DFT results

crystal  space group  theory  result
RaGdSi4N7  P63mc  r2SCAN  average QTAIM charge of Ra 1.51 e; average QTAIM charge of Gd 2.08 e; average QTAIM charge of Si 3.12 e; average QTAIM charge of N -2.29 e
barium bismuth selenide Ba7BiSe5  Cmcm  r2SCAN+rVV10  average QTAIM charge of Ba 1.33 e; average QTAIM charge of Bi -1.87 e; average QTAIM charge of Se -1.46 e
cesium yttrium manganese sulfide CsYMnS3  Cmcm  r2SCAN+rVV10  average QTAIM charge of Cs 0.82 e; average QTAIM charge of Y 2.01 e; average QTAIM charge of Mn 1.12 e; average QTAIM charge of S -1.32 e
C7H6ClNO5  P-1  r2SCAN+rVV10  average QTAIM charge of C 0.31 e; average QTAIM charge of H 0.39 e; average QTAIM charge of O -0.94 e; average QTAIM charge of N 0.38 e; average QTAIM charge of Cl -0.19 e
silver lead ruthenium bromide Ag2PbRuBr8  P2/m  r2SCAN+rVV10  average QTAIM charge of Ag 0.54 e; average QTAIM charge of Pb 1.21 e; average QTAIM charge of Ru 0.99 e; average QTAIM charge of Br -0.41 e
TiNb2Zn  P4mm  r2SCAN  average QTAIM charge of Ti 0.96 e; average QTAIM charge of Nb -0.05 e; average QTAIM charge of Zn -0.86 e
hafnium zinc nitride Hf2ZnN  P63/mmc  r2SCAN  average QTAIM charge of Hf 1.56 e; average QTAIM charge of Zn -1.10 e; average QTAIM charge of N -2.02 e
Sc2PtGa2  P4/mbm  r2SCAN  average QTAIM charge of Sc 1.55 e; average QTAIM charge of Pt -1.57 e; average QTAIM charge of Ga -0.76 e
Mg3 Se1 Te2  Cc  r2SCAN+rVV10  average QTAIM charge of Mg 1.62 e; average QTAIM charge of Te -1.60 e; average QTAIM charge of Se -1.66 e
Mn4Nb2O9  P-3c1  r2SCAN+U  average QTAIM charge of Mn 1.56 e; average QTAIM charge of Nb 2.81 e; average QTAIM charge of O -1.32 e
Sr2Pt4InBi3 intermetallic  P-4m2  r2SCAN+rVV10  average QTAIM charge of Sr 1.45 e; average QTAIM charge of Pt -1.10 e; average QTAIM charge of In 0.51 e; average QTAIM charge of Bi 0.32 e
potassium lanthanum holmium telluride K3La2HoTe6  C2/m  r2SCAN+rVV10  average QTAIM charge of K 0.79 e; average QTAIM charge of La 1.76 e; average QTAIM charge of Ho 1.81 e; average QTAIM charge of Te -1.29 e